Computed values

Si(111), with one H on each top Si atom, ordered monolayer of the alkyne C12H5F17 (Si-H* + R-C≡CH → Si-CH=CHR*, R = 1H,1H,2H,2H-perfluorodecyl), 3.13 molecules per nm², 2 per cell | rev-vdW-DF2 (remark: this kind of calculation missed its lab check; such tilts were far too large) | mean chain tilt from the substrate normal: 41 deg
Ru2Si [Pnma], chemical (antisite) disorder, degree of long-range order η = 0.74, 1 for perfect order, 0 for a random alloy | PBEsol | typical dNN(Si–Si): 2.74 Å | typical shortest Si–Ru distance for each Si atom: 2.40 Å | typical dNN(Ru–Ru): 2.60 Å
non-crystalline SiO2 with 4.1 surface OH groups per square nanometer, reaction O-[C4H12NSi]* + HfCp2Me2 → O-Hf(C5H5)2Me* + [C4H12NSi]Me (HfCp2Me2 = bis(cyclopentadienyl)dimethylhafnium) at a full inhibitor layer of bis(dimethylamino)dimethylsilane (bound by SiMe2(NMe2)2 + H* → SiC4H12N* + C2H7N; 2.1 per nm²), less one molecule per cell,, 1.45 nm² surface unit cell, gas-phase pressure of 10 Pa | transition-state theory on ωB97M-V//r2SCAN+rVV10 (remark: not checked against measurements; a higher saddle may lie on the way; from a constrained structure, not a true saddle; one patch of a glass that a learned potential made; the reference layer relaxed to a lower form; the slab has a lower form; with estimated vibrations) | log10 k_fwd (k_fwd in s⁻¹, adsorbed reactant) at 250 °C: -16.7
gas-phase dissociative ionization e⁻ + ZrMe(OMe) → ZrMe + OCH3⁺ (rearranged) + 2 e⁻ | ωB97M-V//ωB97X-D3(BJ) (remark: not checked against measurements; a ground state's spin is unsure) | minimum energy thermochemically required for the reaction at 0 K: 12.05 eV
InGaZnO4 with an amorphous structure, O atom (bonded to 3 In; 3.21 Å from the defect) at interstitial H (charge -1; as H on metal; nearest metals Zn at 1.6 Å, Ga at 1.8 Å, Ga at 2.7 Å, In at 3.1 Å and Ga at 3.3 Å) | r2SCAN (remark: such values missed their lab check; a learned potential made the glass; usually not the lowest form at this charge) | ¹⁷O quadrupole coupling constant (C_Q): 5.63 MHz | EFG tensor asymmetry: 0.49
random diamond-cubic Si0.75Ge0.25 alloy | r2SCAN | mean Bader charge on silicon atoms: 0.09 e | mean Bader charge on germanium atoms: -0.28 e
the aqueous oxidation of the Si-Sn bond of Si(OH)3-SnH3 (a cluster model of SiGeSn) by H2O2, 3 further explicit waters, etchant at 1 mol/L, multistep oxidation | r2SCAN-D4/SMD//B3LYP-D4 (remark: this method missed its lab check; the change with temperature is unreliable) | log₁₀(k_TST/s⁻¹) per bond (80 °C, [etchant] = 1 M): 3.1
SiN(C(CH3)(NCH(CH3)2))(CH(CH3)2) adsorbed on Ni-terminated δ-Ni2Si(100) (axes b < a < c) | optB88-vdW//rev-vdW-DF2 (remark: the same calculation in rev-vdW-DF2 missed its lab check; the surface itself rearranges) | energy of formation from CH4(g), NH3(g), SiH4(g) and H2(g): 4.05 eV
an isolated pair of neutral Li and Si atoms, lowest electronic state found, classical scattering by the repulsive part of the potential, by centre-of-mass energy | scalar-relativistic Hartree-Fock (remark: not checked against measurements) | momentum-transfer cross section at 100 eV: 1.38 Å² | momentum-transfer cross section at 300 eV: 0.656 Å² | momentum-transfer cross section at 1000 eV: 0.220 Å² | momentum-transfer cross section at 3000 eV: 0.0660 Å²
AlHCl2 on Ru(0001) | RPBE//rev-vdW-DF2 (remark: the same calculation in rev-vdW-DF2 missed its lab check) | adsorption energy E_ads (negative = bound): -2.04 eV | E_form (ref. Al(s), HCl(g), H2(g)): -3.66 eV
bare Mo(110) slab, N atom (bonded to H and 2 C, and to Mo of the surface) of intact adsorbed pyrrole, adsorbate coverage of 0.89 per nm² | PBEsol ΔSCF on r2SCAN+rVV10 geometries (remark: its lab check passed, but had no case like this) | N 1s binding energy (referenced to the Fermi level, calibrated to one measured line): 399.93 eV
Zn2SnO4 (dizinc stannate) [P4122], magnesium at an interstitial site (Mg_i) | HSE06 (remark: the guest may have taken a host atom's site) | distance between Mg and its nearest neighbor O in the +2 charge state: 2.04 Å